## TiV5Pt2 (P-4m2)
r²SCAN+rVV10 results
theoretical band gap: 0.0 eV